Simulation summary

With GGA-PBEsol, we obtain for Pb substituting for Nb in Nb (Im-3m) (1 in 32) an electronic DOS in a window of about ±0.4 eV centered on the Fermi energy of 1.234 states/eV per atom. Calculations on the (100) surface of PtNiSi2 (Pmn21) (10.5 Å film) with GGA-PBE yield an E_surf of 1.6 J/m^2. Calculations on monoclinic Bi3SbSeS2Te3 (Cm, #8) with r2SCAN+D3(BJ) (remark: doubtful: it includes the strain energy of another functional's geometry) yield a mixing energy relative to Bi3SbS3Te3 and Bi3SbSe3Te3 in the Cm structure of -3.723 meV/atom. Calculations on a neutral Al antisite on the Ni site in cubic ordered Ga0.5Al0.5Ni (Fm-3m, #225) (32-atom host supercell, chemical potentials taken from the elemental phases) with TPSS (remark: doubtful: it includes the strain energy of another functional's geometry) yield an E_form of 1.3 eV. With r²SCAN, we obtain for a (0001)-oriented surface of corundum-type In2O3 (7.3 Å thick film) (remark: doubtful: it includes the strain energy of another functional's geometry) an E_surf of 1.3 J/m^2. With GGA-PBE, we obtain for a neutral vacancy on the Te sublattice (next to 3 Ge and 3 Sb) in a sheet of GeSb2SeTe3 (28-atom host supercell, chemical potentials taken from the elemental phases) (remark: doubtful: it includes the strain energy of another functional's geometry) an E_form of 1.3 eV. Calculations on Zr2GeSiO8 (I-4) with HSE06@PBE yield a calculated band-gap energy of 6.2 eV. With GGA-PBE, we obtain for a (11-20)-oriented surface of trigonal ordered Hg0.5Zn0.5S (P3m1, #156) (7.9 Å thick film) an electron affinity (EA) of 4.3 eV. With GGA-PBE, we obtain for tetragonal ordered SrZr0.5Ti0.5O3 (I4/m, #87) a calculated lowest direct band-gap energy E_dir of 2.661 eV. Calculations on tetragonal Zr2HfN4 (I-42d, #122) with r²SCAN yield a G_VRH of 25.42 GPa, an E_VRH of 71.51 GPa, a largest normal-mode wavenumber at the simulation cell's Brillouin-zone center of 786.1 cm^-1, a mixing energy relative to Hf3N4 and Zr3N4 in the I-43d structure of 0.178 meV/atom and a polycrystalline Poisson's ratio ν (Hill average) of 0.406. Calculations on Ga substituting for Al (next to 4 As) in Al2PAs (R3m) (1 in 16) with r²SCAN (remark: doubtful: it includes the strain energy of another functional's geometry) yield an energy of substitution of 0.4 eV. With HSE03, we obtain for 2H-Ge a calculated lowest direct band-gap energy E_dir of 0.270 eV. Calculations on a neutral vacancy on the vanadium sublattice in trigonal VMoS3Se (P3m1, #156) (calculated in a cell of 24 atoms) with PBE+D3(BJ) yield an electronic DOS in a window of about ±0.4 eV centered on the Fermi energy of 0.365 states/eV per atom, a net μ_spin per cell of 0.000 Bohr magnetons and a maximum local spin moment of 0.000 Bohr magnetons. With LDA, we obtain for a Sn substitutional on P (next to 3 Al and 1 In) in monoclinic ordered In0.25Al0.75P0.5As0.5 (Pm, #6) (biaxial ε_∥ = +2.4% in (001) (parent hex. {0001}), 1/8 substitution) (remark: doubtful: it includes the strain energy of another functional's geometry) an energy of substitution of 1.8 eV. With GGA-PBEsol, we obtain for orthorhombic ordered Mg0.75Zn0.25F2 (Cmmm, #65) a unit-cell parameter a of 6.568 Å, a unit cell dimension b of 6.586 Å and a lattice constant c of 6.152 Å. Calculations on hexagonal PtLi (P-6m2, #187) with GGA-PBEsol (remark: doubtful) yield an electronic DOS in a window of about ±0.2 eV centered on the Fermi energy of 0.310 states/eV per atom. With GGA-PBEsol, we obtain for a (110)-oriented surface of eta-Sn4Au (Ccce, #68) (8.5 Å thick film) a mean nearest-neighbour distance of 2.791 Å, an extent of the slab's atomic coordinates along the surface normal of 7.385 Å and a minimum atomic pair distance r_min of 2.749 Å. With GGA-PBE, we obtain for the (11-20) surface of BaPtSb (P-6m2) (11.3 Å film) a vacuum work function of 3.5 eV. With r2SCAN+D3(BJ), we obtain for trigonal ordered Sn0.5Ge0.5S2 (P3m1, #156) a formation energy of -0.4 eV per atom. Calculations on Sb substituting for Se in a sheet of In2SeS (1 in 8) with r²SCAN yield a net μ_spin per cell of 1 Bohr magnetons and a maximum local spin moment of 0.201 Bohr magnetons. With GGA-PBE, we obtain for rutile-type WO2 an electronic DOS in a window of about ±0.2 eV centered on the Fermi energy of 0.304 states/eV per atom. With GGA-PBEsol, we obtain for a neutral In-on-Ga antisite (site 2 of 2) in In3Ga2AlN6 (P3m1) (36-atom cell) a calculated maximum gap around the Fermi energy of 0.429 eV and a calculated energy gap between occupied and unoccupied states of 0.429 eV. With GGA-PBEsol, we obtain for monoclinic VNb2HfO8 (P2/m, #10) a magnetization M of 0.2 Bohr magnetons per atom. Calculations on a (010)-oriented surface of orthorhombic ordered Sn0.5Ge0.5O2 (Cmmm, #65) (10.0 Å thick film) with vdW-DF2 yield an ionization potential (IP) of 7.4 eV. Calculations on cubic Zn3CaF8 (Pm-3m, #221) with SevenNet-0 (machine-learned potential) yield a largest normal-mode wavenumber at the simulation cell's Brillouin-zone center of 438.2 cm^-1. With rVV10, we obtain for an In substitutional on Sn in rhombohedral PbSnSeTe (R3m, #160) (substitution level 1/7) a unit-cell parameter a of 4.488 Å, a lattice constant c of 22.07 Å, a doped-site bond distance d_avg, averaged over the 6 nearest neighbours of 3.185 Å and an atomic volume change ΔΩ/Ω_0 of -1.712 %. With GGA-PBEsol, we obtain for TiNbC (P3m1) a volume per atom of 13 Å^3/atom. With r2SCAN+rVV10, we obtain for a (010)-oriented surface of FeB-type PtY (6.7 Å thick film) a vacuum work function of 3.8 eV. With LDA, we obtain for monoclinic BiSbSTe2 (C2/m, #12) a formation energy of -0.2 eV per atom. With LDA, we obtain for a (010)-oriented surface of monoclinic ordered Mg0.5Zn0.5O (C2/m, #12) (6.1 Å thick film) (remark: doubtful: it includes the strain energy of another functional's geometry) an E_surf of 2.0 J/m^2. Calculations on a Cd substitutional on Sc in rhombohedral AlScLa2O6 (R-3, #148) (substitution level 1/4) with GGA-PBEsol yield a unit-cell parameter a of 5.591 Å, a lattice constant c of 13.38 Å, a doped-site bond distance d_avg, averaged over the 6 nearest neighbours of 2.191 Å and an atomic volume change ΔΩ/Ω_0 of 1.416 %. With GGA-PBEsol, we obtain for trigonal Nb2C (P-3m1, #164) an electronic DOS in a window of about ±0.2 eV centered on the Fermi energy of 0.480 states/eV per atom.